Computed values

- Mg3S2Te in P63mc: CAM-B3LYP computed band gap 5.0 eV
- Na3LaAs2 (sodium lanthanum arsenide) in P-3m1: r2SCAN+D3(BJ) computed band gap 1.3 eV